TaRu2Fe (space group Fm-3m) by PBEsol+DMFT → computed band gap 0.00 eV
ordered Ga0.25Al0.75Sb0.5As0.5 (space group Amm2, no. 38) by AM05 → computed band gap 0.50 eV